r²SCAN+rVV10 gives PtIrS$_{4}$ [C2/m] a net magnetic moment of the monolayer of 0.98 μB per formula unit, a vertical distance between the top and bottom atoms of a layer of 2.49 Å, a stacking period per layer in the parent crystal of 4.79 Å and a shortest interatomic distance between layers of 3.13 Å.